DFT results

Compound & Symmetry & Case & Method & Remark & Result \\
\hline
AsRuO$_{3}$ & R3m & (0001) plane strained biaxially by -1.6% & GGA-PBEsol & - & density of states within about 0.2 eV of the Fermi level 0.622 states/eV per atom; energy relative to the unstrained cell 4.121 meV/atom; mean in-plane stress, positive in tension -3.195 GPa \\
Fe$_{2}$Mn & I4/mmm & -4.5% axial strain in the [110] direction & LAK & - & density of states within about 0.2 eV of the Fermi level 0.752 states/eV per atom; mean Fermi velocity 4.107 10⁵ m/s; spin polarisation near the Fermi level -63.37 %; largest spin moment on one atom 3.732 μB \\
HfTa$_{3}$ & Cmmm & -1.5% axial strain in the [001] direction & GGA-PBEsol & - & density of states within about 0.2 eV of the Fermi level 1.480 states/eV per atom; energy relative to the unstrained cell 2.043 meV/atom; uniaxial stress, positive in tension -2.224 GPa \\
beta′-AgZn & Pm$\bar{3}$m & - & r²SCAN & - & density of states within about 0.2 eV of the Fermi level 0.236 states/eV per atom; mean Fermi velocity 15.21 10⁵ m/s \\
La$_{2}$Au$_{3}$Sb & Pmm2 & +1% biaxial strain parallel to (001), zero out-of-plane strain & GGA-PBE & - & density of states within about 0.2 eV of the Fermi level 0.537 states/eV per atom; energy relative to the unstrained cell 2.385 meV/atom; mean in-plane stress, positive in tension 1.490 GPa \\
Ga3AsSb2 & P3m1 & +3% biaxial strain in the (0001) plane & MS2 & - & density of states within about 0.2 eV of the Fermi level 0.034 states/eV per atom \\
LiAuTaCl$_{6}$ & R3 & - & r²SCAN & - & density of states within about 0.2 eV of the Fermi level 0.594 states/eV per atom \\
Ta$_{3}$W$_{3}$N$_{4}$ & P4mm & uniaxial strain ∥ [001]: +2.25%, transverse dimensions constant & r²SCAN & - & density of states within about 0.2 eV of the Fermi level 0.252 states/eV per atom; energy relative to the unstrained cell 8.662 meV/atom; uniaxial stress, positive in tension 10.42 GPa \\
PtFe & Pm-3m & - & r2SCAN+rVV10 & not the ground state & density of states within about 0.2 eV of the Fermi level 1.075 states/eV per atom; mean Fermi velocity 3.598 10⁵ m/s; spin polarisation near the Fermi level -74.23 %; elastic constant C11 115.1 GPa; elastic constant C12 255.0 GPa; elastic constant C44 -26.31 GPa \\
CoNiSn$_{2}$ & Pmm2 & +1.2% axial strain in the [100] direction & rVV10 & - & density of states within about 0.2 eV of the Fermi level 0.616 states/eV per atom; mean Fermi velocity 2.903 10⁵ m/s; spin polarisation near the Fermi level -51.91 %; largest spin moment on one atom 0.440 μB \\
Si$_{2}$CGe & Pm & - & PW91 & - & density of states within about 0.2 eV of the Fermi level 0.061 states/eV per atom \\
Nb$_{4}$CN$_{3}$ & P$\bar{3}$m1 & uniaxial strain ∥ [0001]: +1.5%, transverse dimensions constant & GGA-PBEsol & - & density of states within about 0.2 eV of the Fermi level 0.356 states/eV per atom; energy relative to the unstrained cell 3.687 meV/atom; uniaxial stress, positive in tension 7.506 GPa \\
Au$_{2}$AgSn & P$\bar{6}$m2 & - & rSCAN & - & density of states within about 0.2 eV of the Fermi level 0.449 states/eV per atom; mean Fermi velocity 8.582 10⁵ m/s \\
AuPd3In4 & P3m1 & - & vdW-DF-C09 & - & density of states within about 0.2 eV of the Fermi level 0.357 states/eV per atom \\
GeSi$_{3}$C$_{4}$ & Pmm2 & at 4 gigapascals & r²SCAN & - & density of states within about 0.2 eV of the Fermi level 0.177 states/eV per atom \\
VW$_{3}$ & Cmmm & - & PBE+SOC & - & density of states within about 0.2 eV of the Fermi level 0.460 states/eV per atom \\